DFT results

crystal	symmetry	system	theory	remark	result
trigonal Al2TaTi3N2	P3m1	-	DFT (PBEsol)	-	density of states within about 0.4 eV of the Fermi level 0.420 states/eV per atom
trigonal InAuCo(11-20)	P3m1	8.9 Å thick	DFT (PBEsol)	-	mean distance to the nearest neighbour 2.554 Å; distance between the film's outermost nuclei 7.851 Å; shortest distance between two atoms 2.301 Å
rhombohedral Y8Ge3PS4	R-3m	neutral vacant sulfur site (site 1 of 2), supercell size: 32 atoms, reference: pure elements	PET-OMat-S (machine-learned potential)	-	formation energy 4.53 eV
orthorhombic Pt3Nb2(001)	Immm	21.2 Å thick	vdW-DF3-opt1	-	calculated band gap 0.00 eV
trigonal Co4Fe(10-10)	P-3m1	8.5 Å thick	DFT (PBEsol)	-	net magnetic moment 1.84 μB/atom
La3MnGaS7	P63	As substituting for S (site 1 of 3), 1 in 14	HSE06 hybrid DFT	not the ground state; doubtful: it includes the strain energy of another functional's geometry	substitution energy 3.23 eV
tetragonal ScGeO(100)	P4/nmm	5.5 Å thick	vdW-DF-C09	doubtful	density of states within about 0.2 eV of the Fermi level 0.241 states/eV per atom
trigonal CoHf6Se2	P31m	-	DFT-LDA	-	density of states within about 0.4 eV of the Fermi level 0.637 states/eV per atom
tetragonal Ga2Se2Te	I41md	antimony replacing tellurium, 1 out of 6	r2SCAN+D4	-	calculated widest gap near the Fermi level 0.767 eV; calculated gap between filled and empty levels 0.767 eV
orthorhombic AlRu3Sc2(100)	Cmmm	4.3 Å thick	HSE06 hybrid DFT	-	calculated band gap 0.00 eV
rhombohedral SnAsTe3	R3m	isolated sheet, 1 layer thick	rVV10	-	work function 5.14 eV
tetragonal CoCu2Sr2O2Se2(100)	I4/mmm	5.8 Å thick	r2SCAN meta-GGA	-	work function 3.38 eV
hexagonal CaP	P-62m	arsenic replacing phosphorus (site 2 of 2), 1 out of 36	r2SCAN+SOC	doubtful: it includes the strain energy of another functional's geometry	substitution energy 0.02 eV
tetragonal SnCs2Cl4Br2(100)	I4/mmm	7.5 Å thick	HSEsol	-	ionization energy 7.77 eV
trigonal AlSiS3	P-31m	-	HSE06 hybrid DFT	-	formation energy -0.86 eV/atom
Mg3Pd3Ga2	Cmcm	(001) surface, 19.6 Å film	r2SCAN meta-GGA	-	surface energy 1.07 J/m2
monoclinic Ge4SSe3	P21	silver replacing germanium (site 4 of 4), 1 out of 16	r2SCAN+rVV10	-	substitution energy 0.78 eV
monoclinic In5RbS8	C2/m	phosphorus replacing sulfur (site 4 of 4), 1 out of 16	HSE06 hybrid DFT	-	calculated gap between filled and empty levels 1.078 eV; net spin moment of the cell 1 μB; largest spin moment on one atom 0.428 μB
rhombohedral SnTlFe2O6	R3	ruthenium replacing iron (site 2 of 2), 1 out of 8	r2SCAN meta-GGA	doubtful	density of states within about 0.4 eV of the Fermi level 0.355 states/eV per atom; spin polarisation near the Fermi level -8.33 %; net spin moment of the cell 4.535 μB; largest spin moment on one atom 3.873 μB
tetragonal AlAg3Au4	P4/mmm	-	EAM (force field)	doubtful: it relaxed to a cell whose proportions differ from the given one's by over 8%	lowest optical phonon at the zone centre (negative if imaginary) 32.74 cm⁻¹
rhombohedral NbTa	R-3m	-	optB88-vdW	-	volume 18.8 Å³/atom
ScZrPtPd	-	(110) film, about 9 Å thick, with Ag for the outermost Pd	rVV10	-	work function 4.00 eV
tetragonal NbHf2Te2	I4/mmm	neutral hafnium on the tellurium site, 25 atoms/cell	r2SCAN+D3(BJ)	-	density of states within about 0.4 eV of the Fermi level 0.498 states/eV per atom
monoclinic WSnAl2O8	Cm	antimony replacing tin, 1 out of 4	DD-RSH-CAM	-	calculated gap between filled and empty levels 2.806 eV; net spin moment of the cell 1 μB; largest spin moment on one atom 0.456 μB
tetragonal SnAu8	I4/mmm	-	PBEsol+D3(BJ)-ATM	-	volume 17.1 Å³/atom
cubic SnNbK2O6	Fm-3m	arsenic replacing tin, 1 out of 4	HSE06 hybrid DFT	-	substitution energy -0.29 eV
VWTaC3	P3m1	(11-20) surface, 4.6 Å film	SG4	-	density of states within about 0.2 eV of the Fermi level 0.610 states/eV per atom
Sc6Zr2O	C2/m	(100) surface, 5.8 Å film	DFT-LDA	-	density of states within about 0.2 eV of the Fermi level 1.297 states/eV per atom
tetragonal RuThSi3	I4mm	-	OFR2	-	density of states within about 0.2 eV of the Fermi level 0.363 states/eV per atom
trigonal TiHfAsP(11-20)	P-3m1	5.4 Å thick	DFT (PBEsol)	-	surface energy 1.88 J/m2
tetragonal Ti2C	I41/amd	-	rev-vdW-DF2	-	density of states within about 0.4 eV of the Fermi level 0.534 states/eV per atom
monoclinic Bi2Sc3ZrLa4Sb2	C2	-	DFT (PBEsol)	-	density of states within about 0.4 eV of the Fermi level 1.366 states/eV per atom; highest zone-centre vibration of the computed cell 227.0 cm⁻¹